DFT results

| Formula | Case | Theory | Remark | Isotropic hyperfine coupling constant a_iso of ⁴³Ca [MHz] | Anisotropic ⁴³Ca hyperfine constant b (A∥ = a + 2b) [MHz] |
|---|---|---|---|---|---|
| gallium nitride | Ca dopant on a Ga site (Ca_Ga), charge +1, spin 1, about Cs symmetry, nucleus: Ca with 4 N at 2.19 to 2.26 Å, part of the defect, 2.26 Å from the atom with the most spin | r2SCAN on HSE06 geometries | the isotropic part lacks core polarization | -1.01 | 2.52 |